When rhombohedral Zr4WC5 [R-3m, No. 166] (biaxial ε_∥ = -1%, (0001) plane) is calculated with PET-OMAD-S (machine-learned potential), the mean atomic volume is 11.9 Å³/atom. When tetragonal YBiO2Te [I4mm, No. 107] is calculated with WC, the hole effective mass (harmonic mean over directions) is 0.371 m0. When orthorhombic V2Se5 [Pbam, No. 55] is calculated with LAK (remark: doubtful: it includes the strain energy of another functional's geometry), the E_f is -0.23 eV per atom. When YbIn2Sb2 [P-3m1] is calculated with HSEsol (remark: 4f levels left out), the computed bandgap energy is 0.00 eV.